AlZnPS (space group R3m, #160) | hybrid DFT (HSE06) | calculated least direct gap 3.13 eV
VFeTe2 (space group P-3m1, #164) | DFT (r2SCAN) | largest atomic moment 3.28 μB | magnetisation 0.00 T | size of the spin polarisation at Fermi level 0.00 % | lead of parallel spins over the best other order -96 meV per magnetic atom
CaLu16O24 (space group R3), no spin | DFT (r2SCAN) | volume 13.9 Å³/atom
Sn15PtTe16 (space group Im-3m, #229) | r2SCAN+rVV10 | net moment 0.00 μB/atom
Sc3BiS6 (space group P21/m, #11) | DFT (r2SCAN) | electronic permittivity by r2SCAN 9.18
filled skutterudite Ru4CaAs12 | DFT (r2SCAN) | calculated band gap 0.00 eV
Al2Pd2La (space group P4/nmm, #129), (1 1 1) facet | DFT (r2SCAN) | work function 3.66 eV
In7V8SbO28 (space group C2) | r2SCAN+U (remark: the magnetic order is undecided) | net moment 0.00 μB/atom
DyS2 (space group P4/nmm) | DFT (r2SCAN) | density 6.40 g/cm³ | energy above competing phases 79 meV/atom | states at Fermi level 0.13 per eV per atom; vs measured: DyS2 (tetragonal): density = 6.48 g/cm³
Nb2Cr2C3 (space group C2/m), (201) surface, no spin | DFT (PBEsol) | surface energy 2.47 J/m2
Yb3B5O12 (space group Pmna, #53) | hybrid DFT (HSE06) | calculated least direct gap 4.44 eV | calculated band gap with spin-orbit coupling 4.28 eV | density 6.97 g/cm³ | energy above competing phases 9 meV/atom
CoLuC2 (space group Amm2, #38) | r2SCAN+rVV10 | net moment 0.00 μB/atom
orthorhombic perovskite LuNdO3 | r2SCAN+rVV10 (remark: 4f moments left out) | net moment 0.00 μB/atom
LiGaO2 (space group Pna21), Li vacancy | r2SCAN, against HSE06's band edges | defect's acceptor level, above the valence-band top 1.79 eV | defect's deepest level, from the nearer band edge 1.79 eV
MAX-phase GaZr2C, dilute Rh solute | DFT (r2SCAN) | heat of solution of Rh -0.12 eV | heat of solution of Rh at saturation 1.13 eV | change of volume by one atom of Rh -2.7 Å³
4H-silicon carbide, zinc dopant on a silicon site | the study of a defect in DD-RSH-CAM (with r2SCAN's lattice and size correction) | defect's donor level by DD-RSH-CAM, below the conduction-band bottom 3.12 eV | defect's acceptor level by DD-RSH-CAM, above the valence-band top 0.97 eV | defect's deepest level by DD-RSH-CAM, from the nearer band edge 1.47 eV